Calculated properties

Task: estimate the rev-vdW-DF2 result for a bilayer of H-WSTe (Te-W-S from the bottom) on MoSe2 in AbA BcB stacking (sites lettered from the bottom, anions in capitals, strained to a common lattice) (remark: not checked against measurements; sensitive to the choice of valence shells).
Answer: interlayer gap Δz between the interfacial atomic planes 3.391 Å